4H-SiC (P63mc), interstitial O, 4H polytype, neutral by r2SCAN + T-matrix (remark: not checked against measurements; rough, as an atom is too loosely held to be harmonic; its structure depends on the supercell's size) → lowest resonance frequency in phonon scattering from the phase shifts, including broad resonances 2.6 THz